DFT results

crystal	system	theory	remark	alloy formation energy referenced to the corresponding BiBr3 and BiCl3 sheets [meV atom⁻¹]
ordered BiBr0.5Cl2.5	two-dimensional (2D) nanosheet	PBEsol	doubtful: the cell and its end members may not have kept one structure	0.501